Simulation summary

According to r2SCAN, IrMo5Nb6 (space group #71) has a volume of 17 Å³ per atom.

According to HSE06, Br5In2La (space group #62) has a theoretical smallest valence-to-conduction band separation at the same k-point of 3.06 eV and a theoretical fundamental gap including spin–orbit effects of 2.98 eV.

At the r2SCAN level, Ti3NiC (space group Cmcm) shows an E_form of -0.6 eV/atom.

At the r²SCAN+rVV10 level, a (11-20) slab of Cd5STe4 (space group #160) shows a valence band maximum below the vacuum level of 5.6 eV.

At the r2SCAN level, CoGd2Ge4Os3 (space group #115) shows a shear modulus of 72 GPa and a Young's modulus of 187 GPa.

According to GW (G₀W₀@r²SCAN), LiNO3 (space group #167) has a theoretical E_g of 7.3 eV.

According to the RPA on formation and cohesion (on r²SCAN's orbitals), AlPd2Y (space group #225) has a RPA energy of formation ΔE_f of -0.88 eV/atom and a cohesive energy in the random-phase approximation of 4.55 eV/atom.

At the r2SCAN level, Ga6Mn2Zr3 (space group #59) shows a B_0 of 103 GPa.

At the r2SCAN level, a (101) slab of BCoFe (space group #46) shows a γ_surf of 2.7 J m⁻².

At the HSE06 level, Cd2CuGaSe4 (space group #121) shows a theoretical E_g of 1.3 eV.

According to r2SCAN, the (001) surface of Ni3P (space group I-4) (no spin) has a γ_surf of 1.9 J m⁻².

At the r²SCAN+DMFT at 600 K level, LuMg2Cr3S8 (space group R-3m) shows a magnetic-ion PDOS normalized to the total DOS at the poorer DMFT gap edge (0 when the gap is absent or determined by a wide band) of 52 %.

At the r²SCAN+U level, antipovite (Cu5O10P2) shows a calculated density of 4.63 g/cm³ and a decomposition energy (negative if stable) of 4 meV/atom.

According to r²SCAN+U, Mg2VF6 (space group P42/mnm) has a calculated density of 3.46 g/cm³ and a decomposition energy (negative if stable) of 4 meV/atom.

According to r2SCAN, Hf3O10Sr4 (space group #139) has a theoretical E_g of 4.3 eV.

According to r²SCAN+rVV10, In2SeTe (space group #187) has a calculated density of 5.58 g/cm³, a decomposition energy (negative if stable) of 19 meV/atom and an energy of cohesion of 3.15 eV/atom.

According to the RPA on the spins' coupling (on r²SCAN+U's orbitals), Fe7Li5O12 (space group #10) has a FM stabilisation energy in the random-phase approximation (RPA) of -18 meV per magnetic atom.

According to r²SCAN+U, HfO4Ti (space group #2) has a theoretical E_g of 3.8 eV. Experiment gives HfO4Ti (orthorhombic, Pbcn) an optical gap of 3.42 eV (film, as deposited, indirect allowed transition, XPS Hf:Ti 0.48:0.52, optical absorption).

According to HSE06, Ga4Ge3O12 (space group #2) has a theoretical E_g of 4.0 eV.

According to r²SCAN+U, BaNiO5Sm2 (space group #71) has a B_0 of 138 GPa.

According to r2SCAN, a (30-31) slab of Li2Pt (space group #191) has an electron work function of 2.9 eV.

According to r2SCAN, Ti3MnB4 (space group Pmmm) has a shear modulus of 183 GPa and a Young's modulus of 430 GPa.

According to r²SCAN+rVV10, CdZn2O3 (space group Imm2) has a volume of 13 Å³ per atom.

At the r2SCAN level, a (102) slab of fct FePt shows a γ_surf of 2.2 J m⁻².